DFT results

- Na2TlCuO2 (space group I4/mmm): r2SCAN+rVV10 average volume per atom 15.8 Å³ per atom
- BaAg₅(112̄1) surface (space group P6/mmm): DFT (PBE) γ_surf 0.59 J/m2